Calculated properties

amorphous SiO2 with 4.1 OH per nm², reaction O-H* + Ta(NMe2)5 → O-Ta(NMe2)4* + HNMe2 (Ta(NMe2)5 = pentakis(dimethylamido)tantalum), 1.45 nm² cell, gas at 10 Pa by transition-state theory on r2SCAN+rVV10 (remark: this method missed its lab check on sticking probabilities; a lower path may exist; one patch of a glass that a learned potential made; the slab has a lower form) → log10 of the prefactor of the reaction from the adsorbed state in s⁻¹ at 250 °C 12.9, log10[k(250 °C)/s⁻¹] for the adsorbed precursor state reacting 13.0, log10 of the rate constant of the reverse reaction in s⁻¹ at 250 °C 9.3, log10 γ (γ = reaction probability per collision) at 250 °C 0.0
clean (110) facet of W, reaction Hf(MeCp)2Me(OMe) → Hf(MeCp)2(OMe)* + Me* (Hf(MeCp)2Me(OMe) = methoxo(methyl)bis(methylcyclopentadienyl)hafnium) at a full inhibitor layer of pyridine (bound by pyridine → C5H4N* + ½ H2; 4.7 per nm²), less one molecule per cell,, at a gas pressure of 10 Pa, in a 1.48 nm² simulation cell by transition-state theory on r2SCAN+rVV10 (remark: not checked against measurements; with estimated vibrations) → log10 of the prefactor of the reaction from the adsorbed state in s⁻¹ at 250 °C 9.7, log10[k(250 °C)/s⁻¹] for the adsorbed precursor state reacting -7.0